Computed values

- intermetallic YPd5Au2 (Pbam): r2SCAN meta-GGA D(E_F) with spin-orbit interaction 0.29 per eV per atom
- intermetallic Ba4Ir (Fdd2): r2SCAN meta-GGA D(E_F) with spin-orbit interaction 0.59 per eV per atom
- TiTa2Rh (P4mm): r2SCAN meta-GGA D(E_F) with spin-orbit interaction 0.56 per eV per atom, cohesive energy with SOC 6.62 eV/atom
- intermetallic SrRuSn3 (I4mm): r2SCAN meta-GGA D(E_F) with spin-orbit interaction 0.74 per eV per atom